{"formula": "monoclinic Co3Ni2Si10", "sg": "#12", "xc": "DFT-PBEsol", "formation energy [eV/atom]": -0.57}